*RhCl2 → *RhCl + *Cl on Rh(111) predosed with silicon to 15.9 atoms nm⁻², 1.01 nm² cell by harmonic transition-state theory on r²SCAN+rVV10//rev-vdW-DF2 (remark: the same calculation in rev-vdW-DF2 missed its lab check on clean surfaces' barriers; the slab's lower magnetic state isn't used) => log10 of the reverse rate constant in s⁻¹ at 300 °C, per site at unit coverages 9.1
surface reaction Al(C2H5)3Cl_ads → Al(C2H5)2Cl_ads + C2H5_ads at the Al/Ir-terminated (110) surface of IrAl by harmonic transition-state theory on rev-vdW-DF2 (remark: this method missed its lab check on barriers; the barrier may be far too high, as the path may not begin at the reactant's lowest pose; the path may not begin at the reactant's pose; no saddle was found on the path) => log10 of the reverse rate constant in s⁻¹ at 300 °C, per site at unit coverages 1.3
the reaction SiHI3* → SiHI2* + I* on Si-terminated TaSi2(10-12) by harmonic transition-state theory on optB88-vdW//rev-vdW-DF2 (remark: the same calculation in rev-vdW-DF2 missed its lab check on barriers; the surface itself rearranges) => log10 of the reverse rate constant in s⁻¹ at 300 °C, per site at unit coverages -1.8
the reaction Al(CH3)3* + MoI4* → Al(CH3)3I* + MoI3* on Mo(110) by harmonic transition-state theory on optB88-vdW//rev-vdW-DF2 (remark: the same calculation in rev-vdW-DF2 missed its lab check on barriers; an adsorbate has partly split; a pose with a barely broken bond is lower; a bond is so stretched that an adsorbate may be little more than its pieces; close to its periodic image, so may depend on the cell's size; a lower minimum than the products' lies just after the saddle; only an estimate, as no saddle converged; a reactant or product has no intact minimum) => log10 of the reverse rate constant in s⁻¹ at 300 °C, per site at unit coverages 13.1
surface reaction SiH(CH3)2_ads → Si(CH3)2_ads + H_ads on single-crystal Ru(0001) by harmonic transition-state theory on rev-vdW-DF2 (remark: this method missed its lab check on barriers) => log10 of the reverse rate constant in s⁻¹ at 300 °C, per site at unit coverages 12.3
the reaction Al(CH3)3* → Al(CH3)2* + CH3* on Al/Ni-terminated NiAl(110) precovered with 12.8 Al per nm², 0.94 nm² cell by harmonic transition-state theory on RPBE//rev-vdW-DF2 (remark: an adsorbed state may be short-lived; the surface itself rearranges; no saddle, as the path falls straight to the products; may be too fast, as any rise to the separated fragments isn't counted; a reactant or product has no intact minimum) => log10 of the reverse rate constant in s⁻¹ at 300 °C, per site at unit coverages 8.9
bimolecular surface step from Al(N(CH3)2)3* + TiF4* to Al(N(CH3)2)3F* + TiF3* on Al3Ti(110) terminated by Al atoms by harmonic transition-state theory on r²SCAN+rVV10//rev-vdW-DF2 (remark: the same calculation in rev-vdW-DF2 missed its lab check on barriers; may include the slab's own magnetism; only an estimate, as no saddle converged) => log10 of the reverse rate constant in s⁻¹ at 300 °C, per site at unit coverages 8.4
the reaction SiO* → O* + Si* on Si-terminated C54-TiSi2(111) by harmonic transition-state theory on r²SCAN+rVV10//rev-vdW-DF2 (remark: the same calculation in rev-vdW-DF2 missed its lab check on barriers; the surface itself rearranges) => log10 of the reverse rate constant in s⁻¹ at 300 °C, per site at unit coverages 7.8
surface reaction Mo(NH3)(CO)2(ads) → Mo(NH3)(CO)(ads) + CO(ads) on Mo/N-terminated β-Mo2N(001) by harmonic transition-state theory on r²SCAN+rVV10//rev-vdW-DF2 (remark: the same calculation in rev-vdW-DF2 missed its lab check on barriers; no saddle, as the path falls straight to the products) => log10 of the reverse rate constant in s⁻¹ at 300 °C, per site at unit coverages 11.8
SiIOH(a) → SiOH(a) + I(a) on the Si-terminated (112) face of the tetragonal polymorph of MoSi2 by harmonic transition-state theory on rev-vdW-DF2 (remark: this method missed its lab check on barriers; the surface itself rearranges) => log10 of the reverse rate constant in s⁻¹ at 300 °C, per site at unit coverages 9.2
the reaction SiICH2CHCH2* → SiCH2CHCH2* + I* on Ni/Si-terminated NiSi(111) by harmonic transition-state theory on r²SCAN+rVV10//rev-vdW-DF2 (remark: the same calculation in rev-vdW-DF2 missed its lab check on barriers; a pose that displaces a surface atom is lower; the saddle has no imaginary mode on a rigid slab; the surface itself rearranges) => log10 of the reverse rate constant in s⁻¹ at 300 °C, per site at unit coverages 9.0
reaction Mo(N(CH3)2)4* + H* → Mo(N(CH3)2)3* + HN(CH3)2* on Si-terminated Mo3Si(110) by harmonic transition-state theory on r²SCAN+rVV10//rev-vdW-DF2 (remark: the same calculation in rev-vdW-DF2 missed its lab check on barriers; the program warned about an electronic state; only an estimate, as no saddle converged) => log10 of the reverse rate constant in s⁻¹ at 300 °C, per site at unit coverages -19.5